DFT results

Crystal  Symmetry  Theory  Result
Bi3O4Cl  P4/mmm  r2SCAN shifted to the HSE06 gap  RI at 589 nm (polarization ⊥ c) 2.48; n (E ∥ c, λ = 589 nm) 2.36
Ag2BaSe4Si  I222  r2SCAN+rVV10 shifted to the HSE06 gap  refractive index along the a axis at 589 nm 2.86; refractive index n along [010] at λ = 589 nm 2.82; n (E ∥ c, λ = 589 nm) 2.63